Ga2ZnGeN4 (space group I-42m)
functional: PBEsol on HSE06 bands+SOC
isotropic average of the electron mobility at T = 300 K: 1427 cm² V⁻¹ s⁻¹
ab-plane electron mobility μe at T = 300 K: 1402 cm² V⁻¹ s⁻¹
μn (∥ c, T = 300 K): 1478 cm² V⁻¹ s⁻¹
directionally averaged hole mobility at 300 K: 87.34 cm² V⁻¹ s⁻¹
basal-plane μp at 300 K: 80.63 cm² V⁻¹ s⁻¹
hole mobility along the c axis at 300 K: 100.8 cm² V⁻¹ s⁻¹

Sr2PtH4 (space group I4/mmm)
functional: PBEsol on HSE06 bands+SOC
isotropic average of the electron mobility at T = 300 K: 50.00 cm² V⁻¹ s⁻¹
ab-plane electron mobility μe at T = 300 K: 74.05 cm² V⁻¹ s⁻¹
μn (∥ c, T = 300 K): 1.919 cm² V⁻¹ s⁻¹
directionally averaged hole mobility at 300 K: 43.21 cm² V⁻¹ s⁻¹
basal-plane μp at 300 K: 64.81 cm² V⁻¹ s⁻¹
hole mobility along the c axis at 300 K: 0.014 cm² V⁻¹ s⁻¹